First-principles data

HSE06 run on 2H-CuYO2 in P63/mmc, (11-20) face, 8.8 Å thick film finished: valence band maximum below the vacuum level = 4.72 eV
r2SCAN run on ReOF2, Bi substituting for Re in a sheet, 1 in 8 (remark: doubtful) finished: valence band maximum below the vacuum level = 7.01 eV
PBEsol run on ZnHg2STe2 in I-4m2, (100) face, 6.5 Å thick film finished: valence band maximum below the vacuum level = 5.00 eV
vdW-DF-cx run on Sr2SiO4 in Fddd, (010) face, 12.7 Å thick film finished: valence band maximum below the vacuum level = 4.50 eV
LDA run on Si2Se, S dopant on a Se site (S_Se) in a sheet, 1/16 substitution finished: valence band maximum below the vacuum level = 4.90 eV
vdW-DF2 run on GaIn2As2Sb in I-4m2, (100) face, 8.6 Å thick film finished: valence band maximum below the vacuum level = 4.82 eV
r2SCAN+D4 run on gold copper gallium oxide AuCuGa2O4 in P-6m2, (11-20) face, 6.0 Å thick film finished: valence band maximum below the vacuum level = 4.85 eV
HSE06 run on barium indium telluride BaIn2Te4 in P4/nbm, (101) face, 8.1 Å thick film finished: valence band maximum below the vacuum level = 5.67 eV
PBEsol run on InKSbH in R3m, (11-20) face, 9.1 Å thick film finished: valence band maximum below the vacuum level = 4.05 eV
HSE06 run on lithium lutetium telluride LiLuTe2 in P-3m1, (11-20) face, 8.4 Å thick film finished: valence band maximum below the vacuum level = 5.83 eV
r2SCAN run on beryllium nitride Be3N2, film with its surfaces parallel to the (10-10) planes, approx. thickness 7 Å, Zn instead of the outermost Be finished: valence band maximum below the vacuum level = 4.41 eV
HISS run on barium magnesium bismuth hydride BaMgBiH in P3m1, (11-20) face, 7.2 Å thick film finished: valence band maximum below the vacuum level = 4.63 eV
PBEsol run on TiKPSe5 in C2/m, (110) face, 13.5 Å thick film finished: valence band maximum below the vacuum level = 5.55 eV
PBEsol run on RbAgO2 in C2/c, (100) surface, 6.5 Å film finished: valence band maximum below the vacuum level = 3.09 eV
r2SCAN+D3(BJ) run on beryllium zinc selenide BeZnSe2 in Pmc21, (010) face, 19.8 Å thick film finished: valence band maximum below the vacuum level = 5.86 eV
HSE06 run on barium vanadium oxide BaV2O6 in P21/c, (010) face, 7.9 Å thick film finished: valence band maximum below the vacuum level = 7.46 eV
PBEsol run on ordered CdSn0.5Si0.5As2 in I-4, (100) face, 9.0 Å thick film finished: valence band maximum below the vacuum level = 4.80 eV
HSE03 run on barium gold phosphide Ba2AuP in Fm-3m, (110) face, 8.3 Å thick film finished: valence band maximum below the vacuum level = 3.06 eV
r2SCAN run on Sn2GeS3, two-dimensional structure finished: valence band maximum below the vacuum level = 5.09 eV
HSE06@PBE run on cubic BAs in F-43m, (110) face, 16.9 Å thick film finished: valence band maximum below the vacuum level = 5.43 eV
PBEsol+D3(BJ) run on GaAgP2S6 in C2, two-dimensional structure, 1L finished: valence band maximum below the vacuum level = 5.82 eV
HSE06+D3(BJ) run on ordered In2S1.5Se1.5 in Pm, two-dimensional structure, 2-layer stack (remark: doubtful) finished: valence band maximum below the vacuum level = 4.31 eV
mBEEF run on magnesium scandium manganese sulfide Mg2Sc2MnS6, film with its surfaces parallel to the (110) planes, thickness t ≈ 10 Å (ordered-cell indices) finished: valence band maximum below the vacuum level = 5.42 eV
HSE06 run on GaB3N3P in P3m1, (11-20) face, 7.2 Å thick film finished: valence band maximum below the vacuum level = 4.92 eV